When NaAcS2 in I41/amd, tetragonal is calculated with HSEsol, the theoretical band gap Eg is 3.51 eV.